formula, space group, theory, result
ZrPdGa2, "Pnma, no. 62", r2SCAN, mean energy of a set of vacancies 1.51 eV
Sc4O5, "I4/m, no. 87", r2SCAN, magnetic moment 0.00 μB/atom
BaPd2Zn3, "Cmcm, no. 63", r2SCAN+rVV10, shear modulus 26 GPa; Young's modulus 69 GPa
cubic yttrium oxide, -, "the study of doping limits (r2SCAN, against HSE06's band edges)", p-type doping limit above the valence-band top 0.64 eV; n-type doping limit below the conduction-band bottom 0.02 eV; lower doping limit 0.02 eV